{"formula": "chalcopyrite-type zinc silicon diphosphide", "case": "fixed ZnGeP2 cell", "xc": "GLLB-SC", "hole effective mass (harmonic mean over directions) [m_e]": 0.293, "experiment": "unstrained ZnSiP2 (I-42d): hole mass 0.4 m_e"}
{"formula": "Pb5CdTe6", "sg": "C2/m", "xc": "PBEsol", "remark": "doubtful: the gap is so narrow that the bands may be inverted", "hole effective mass (harmonic mean over directions) [m_e]": 0.194}
{"formula": "ZnGaAlO4", "sg": "Imma", "case": "(001) in-plane biaxial strain of -1.2%", "xc": "PBEsol", "hole effective mass (harmonic mean over directions) [m_e]": 1.574, "strain energy [meV atom⁻¹]": 2.471, "avg. in-plane stress (+ = tension) [GPa]": -3.123}
{"formula": "CaSnO2", "sg": "Pmma", "xc": "LDA", "remark": "doubtful", "hole effective mass (harmonic mean over directions) [m_e]": 0.377}